Simulation summary

Compound  Space group  System  Method  Result
Ba3ZnO  Pm-3m  using the Ca3ZnO cell parameters  HSE06  density of states within about 0.2 eV of the Fermi energy 0.850 states/eV per atom
LaAu2Zn3  P6/mmm  -  SOGGA  density of states within about 0.2 eV of the Fermi energy 0.530 states/eV per atom
MgCu2Al3  P4/mmm  -  PBEsol  density of states within about 0.2 eV of the Fermi energy 0.301 states/eV per atom; Voigt–Reuss–Hill shear modulus 52.96 GPa; Young's modulus E in the Hill approximation 133.3 GPa; C11 167.4 GPa; C12 41.32 GPa; C13 64.69 GPa
Ta6Cd3Ag  Amm2  -  PBEsol  density of states within about 0.2 eV of the Fermi energy 0.499 states/eV per atom; Voigt–Reuss–Hill shear modulus 65.76 GPa; Young's modulus E in the Hill approximation 170.6 GPa; νH 0.297; polycrystalline longitudinal elastic wave velocity vl 4.046 km s⁻¹; transverse elastic wave velocity in the polycrystal 2.173 km s⁻¹
Ti4PdAu  Cmmm  -  LAK  density of states within about 0.2 eV of the Fermi energy 0.519 states/eV per atom
CSi2  I41/amd  -  r2SCAN  density of states within about 0.2 eV of the Fermi energy 0.141 states/eV per atom
hcp Ag  P63/mmc  under +0.75% shear between [11-20] and [0001]  TPSS  density of states within about 0.2 eV of the Fermi energy 0.281 states/eV per atom; average band velocity magnitude at EF 13.51 10⁵ m/s
ZrAuGa2  P4/mmm  at 1.5 GPa  LDA  density of states within about 0.2 eV of the Fermi energy 0.352 states/eV per atom; average band velocity magnitude at EF 6.537 10⁵ m/s